r2SCAN+rVV10 gives trigonal Cs3TlCa2Cl9 in P-3m1 a magnetization M of 0.00 Bohr magnetons per atom.
DFT-r2SCAN predicts that VCoIr2 in P4/mmm has a magnetization M of 0.00 Bohr magnetons per atom.
DFT-r2SCAN predicts that monoclinic Ca2RuOsO6 in P2_1/m has a magnetization M of 0.40 Bohr magnetons per atom.
DFT-r2SCAN gives orthorhombic Ni3In in Pmmn a magnetization M of 0.00 Bohr magnetons per atom.